Simulation summary

Compound & System & Theory & Remark & ⁶⁷Zn NQCC (C_Q) [MHz] \\
\hline
amorphous InGaZnO4 of low density (5.53 g/cm³) & Zn atom (bonded to 4 O; 2.99 Å from the defect) at an O vacancy holding one H (charge +1; as H on metal; the missing O was bonded to 2 In and 1 Zn; nearest metals In at 1.9 Å, In at 2.0 Å, In at 3.2 Å, Zn at 3.4 Å and In at 3.4 Å) & LAK on r²SCAN geometries & such values missed their lab check; a learned potential made the glass; includes a lasting rearrangement of the glass & -13.4 \\